r²SCAN predicts that antiperovskite La3AlN in Pm-3m has a redness a* less yellowness b* of 5.5.
HSE gives Ho2CF2 in P-3m1 (remark: 4f levels left out) a computed least direct gap of 2.11 eV.